Simulation summary

epsilon-GaSe, Bi on the Ga site (site 1 of 2), 1 in 16; r2SCAN+D3(BJ); ΔE$_{sub}$ 2.43 eV
orthorhombic Ti$_3$MoSi$_4$ (Pmmm), Re on the Mo site, 1 in 4; r2SCAN+SOC (remark: doubtful: it includes the strain energy of another functional's geometry); ΔE$_{sub}$ 0.57 eV